First-principles data

compound	symmetry	case	experiment	theory	result
B3 BeTe	-	temperature: 900, bands: hse06, carriers: electrons, doping: 19	-	phonons at Γ and the response to a field (r²SCAN+rVV10)	εs (AMSET input) 8.1; effective phonon energy for polar optical scattering 62 meV
SiC	#36	-	SiC (phase not stated): Young's modulus = 440 GPa (298 K); SiC (α, P63mc): shear modulus = 197 GPa	r2SCAN meta-GGA	shear elastic modulus 190 GPa; modulus of elasticity in tension 443 GPa
(001) Li₂BaGeS₄ surface	#121	-	-	r2SCAN meta-GGA	surface energy γ 0.6 J m-2
(011) GaO surface	#58	-	-	r2SCAN meta-GGA	surface energy γ 1.0 J m-2
YAgO₂	#13	-	-	HSE06 hybrid DFT	calculated minimum direct energy gap 3.06 eV; ρ 5.98 g/cc; formation energy with respect to competing phases 60 meV/atom
AcP	#225	-	-	HSE06 hybrid DFT	calculated minimum direct energy gap 0.75 eV
MnCoB2	Pmn21	-	-	PBEsol, at 300 K with vibrations	mean atomic volume at T = 300 K from the PBEsol functional with lattice vibrations 7.89 Å3/atom
Cs₂SnSiTe₄	#14	-	-	r²SCAN+rVV10	net magnetization 0.0 μ_B/atom
NiRuAl2	Fm-3m	(331) surface, no spin	-	r2SCAN meta-GGA	electron work function 4.8 eV
Cs₂LiTaO₄	#36	-	-	r2SCAN meta-GGA	cell volume per atom 20 Å3/atom
Ti₄Ge₂N₇	#164	-	-	r2SCAN meta-GGA	cell volume per atom 11 Å3/atom
KCa₃GaAl₂Ge₃O₁₄	#8	-	-	derived from HSE06, and from the Bethe-Salpeter equation (on r²SCAN's bands, from G0W0's gap), with any spin-orbit correction	E_opt (lowest bright exciton, with any SOC correction) 5.77 eV